DFT results

4H-SiC, (P_C–Sc_Si) defect complex, 4H polytype, charge +1, Cs but nearly C3v symmetry by RPBE at r2SCAN's lattice => mean separation of the defect's phosphorus atom from 3 neighbouring silicon atoms 2.148 Å